compound	space group	system	method	remark	result
zinc-blende ZnS	F$\bar{4}$3m	+3% biaxial (001) strain at constant perpendicular cell length	Stillinger-Weber (force field)	-	E$_{strained}$ − E$_{unstrained}$ 16.67 meV/atom; mean biaxial stress (tension positive) 4.354 GPa
Sn$_3$SiO$_8$	R$\bar{3}$	biaxial ε$_∥$ = +0.5%, (0001) plane	MACE-MPA-0 (machine-learned potential)	-	E$_{strained}$ − E$_{unstrained}$ 0.836 meV/atom; mean biaxial stress (tension positive) 2.562 GPa
yttrium orthotantalate (YTaO$_4$)	C2/m	uniaxial strain ∥ [100]: -2%	PET-OMAD-S (machine-learned potential)	-	E$_{strained}$ − E$_{unstrained}$ 3.363 meV/atom; uniaxial stress (tension positive) -3.559 GPa
Ta$_2$NbTiN$_4$	P3m1	biaxial ε$_∥$ = +1%, (0001) plane	PET-OMat-S (machine-learned potential)	-	E$_{strained}$ − E$_{unstrained}$ 4.138 meV/atom; mean biaxial stress (tension positive) 6.191 GPa
tetragonal diruthenium trisilicide	-	+1.5% biaxial (001) strain at constant perpendicular cell length	PBEsol	doubtful	E$_{strained}$ − E$_{unstrained}$ 9.372 meV/atom
GeSi$_3$O$_8$	C2/m	biaxial ε$_∥$ = +1%, (001) plane	rigid-ion Morse (force field)	-	E$_{strained}$ − E$_{unstrained}$ 3.128 meV/atom; mean biaxial stress (tension positive) 5.770 GPa
InAl$_2$P$_3$	Cmc2$_1$	biaxial ε$_∥$ = -0.75%, (001) plane	GFN1-xTB (tight binding)	-	E$_{strained}$ − E$_{unstrained}$ 1.158 meV/atom; mean biaxial stress (tension positive) -1.107 GPa
CdZn2O3	I-4m2	+0.75% biaxial strain in the (001) plane	PBEsol	-	E$_{strained}$ − E$_{unstrained}$ 0.307 meV/atom; mean biaxial stress (tension positive) 0.544 GPa
GaAl$_3$N$_4$	R$\bar{3}$m	biaxial ε$_∥$ = -0.75%, (11$\bar{2}$0) plane	PBE	-	E$_{strained}$ − E$_{unstrained}$ 1.985 meV/atom; mean biaxial stress (tension positive) -4.718 GPa
hcp copper	-	biaxial ε$_∥$ = +1.2%, (11$\bar{2}$0) plane	GFN1-xTB (tight binding)	-	E$_{strained}$ − E$_{unstrained}$ 1.108 meV/atom; mean biaxial stress (tension positive) 1.004 GPa
rock-salt LiCl	Fm-3m	-0.8% uniaxial strain along [001]	PBEsol	-	E$_{strained}$ − E$_{unstrained}$ 0.231 meV/atom; uniaxial stress (tension positive) -0.451 GPa
Ba$_3$BPO$_7$	P6$_3$mc	uniaxial strain ∥ [0001]: -1.5%	PBE	-	E$_{strained}$ − E$_{unstrained}$ 1.178 meV/atom; uniaxial stress (tension positive) -1.546 GPa
Hf$_3$Ta$_3$BC$_5$	Cm	biaxial ε$_∥$ = +0.8%, (001) plane	PET-OMat-S (machine-learned potential)	-	E$_{strained}$ − E$_{unstrained}$ 2.567 meV/atom; mean biaxial stress (tension positive) 4.280 GPa
MoRu3	P63/mmc	+3% biaxial strain in the (0001) plane, other dimensions held	r2SCAN	doubtful	E$_{strained}$ − E$_{unstrained}$ 53.57 meV/atom
wurtzite indium monoarsenide	P6$_3$mc	+1% biaxial (0001) strain at constant perpendicular cell length	r2SCAN	-	E$_{strained}$ − E$_{unstrained}$ 2.278 meV/atom; mean biaxial stress (tension positive) 1.345 GPa
2H-CuAlO2	P63/mmc	+1.2% biaxial strain in the (0001) plane	PBEsol+D3	-	E$_{strained}$ − E$_{unstrained}$ 2.852 meV/atom; mean biaxial stress (tension positive) 3.954 GPa
chalcopyrite copper indium selenide	-	+2.4% biaxial (100) strain at constant perpendicular cell length	PBEsol	-	E$_{strained}$ − E$_{unstrained}$ 10.31 meV/atom; mean biaxial stress (tension positive) 2.913 GPa
InGaAs$_2$	Cm	biaxial ε$_∥$ = -2%, (001) plane	PET-MAD-S 1.6 (machine-learned potential)	-	E$_{strained}$ − E$_{unstrained}$ 7.825 meV/atom; mean biaxial stress (tension positive) -2.502 GPa
Co$_2$Ni$_3$Cu$_2$	Cm	uniaxial [001] strain of +1.6%, laterally clamped	EAM (force field)	-	E$_{strained}$ − E$_{unstrained}$ 1.922 meV/atom; uniaxial stress (tension positive) 3.292 GPa
sodium bisulfide (NaHS)	P2$_1$/m	shear strain of +5.4% between the [001] and [010] directions	PBEsol	-	E$_{strained}$ − E$_{unstrained}$ 1.014 meV/atom; shear stress 0.379 GPa
cubic barium titanium oxide	Pm$\bar{3}$m	uniaxial strain ∥ [110]: -0.8%	PBE	-	E$_{strained}$ − E$_{unstrained}$ 0.761 meV/atom; uniaxial stress (tension positive) -2.232 GPa
Mg$_4$Zn$_3$O$_7$	Imm2	biaxial ε$_∥$ = +3%, (010) plane	rigid-ion Morse (force field)	-	E$_{strained}$ − E$_{unstrained}$ 15.20 meV/atom; mean biaxial stress (tension positive) 8.025 GPa
B2 NiMn	Pm$\bar{3}$m	biaxial ε$_∥$ = +2%, (001) plane	MEAM (force field)	-	E$_{strained}$ − E$_{unstrained}$ -3.713 meV/atom; mean biaxial stress (tension positive) -1.322 GPa
Mg$_2$Sc$_2$AlGaO$_8$	Pm	uniaxial strain ∥ [100]: +1.6%	PET-OMat-S (machine-learned potential)	-	E$_{strained}$ − E$_{unstrained}$ 1.611 meV/atom; uniaxial stress (tension positive) 2.838 GPa